Computed values

rev-vdW-DF2 predicts that the reaction RuF5* → RuF4* + F* on Ru/Si-terminated CsCl-type RuSi(110) precovered with 16.5 Ru per nm² (0.97 nm² cell) (remark: this method missed its lab check on clean surfaces' barriers; the clean surface's value is doubtful) has an energy of the transition state less that on the clean surface, both relative to the gas of -1.29 eV.
r2SCAN+rVV10//rev-vdW-DF2 predicts that the reaction CH3OH* → CH2OH* + H* on Rh(111) precovered with 1.9 (Cp) per nm² (1.57 nm² cell) (remark: the same calculation in rev-vdW-DF2 missed its lab check on clean surfaces' barriers; the slab's lower magnetic state isn't used; it binds differently on the clean surface; the clean surface's cell may differ in width) has an energy of the transition state less that on the clean surface, both relative to the gas of 0.16 eV.
rev-vdW-DF2 predicts that the reaction (CH3)2NNH2* → N(CH3)2* + NH2* on Ru(0001) precovered with 9.8 NH per nm² (1.02 nm² cell) (remark: this method missed its lab check on clean surfaces' barriers; the layer rearranges into a higher form than its reference, and a lower one may exist; it binds differently on the clean surface) has an energy of the transition state less that on the clean surface, both relative to the gas of 1.53 eV.
r2SCAN+rVV10//rev-vdW-DF2 predicts that the dissociation of adsorbed CH3CH2I into adsorbed CH2CH2I and H on O-precovered Mo(110) (10.7 O atoms per nm²) (1.12 nm² cell) (remark: the same calculation in rev-vdW-DF2 missed its lab check on clean surfaces' barriers; the layer has a lower arrangement that the search missed; the barrier may be too high, as the path starts above the reactants' lowest state; the layer rearranges into a higher form than its reference, and a lower one may exist; the clean surface's value is doubtful; further bonds break past the saddle) has an energy of the transition state less that on the clean surface, both relative to the gas of 1.39 eV.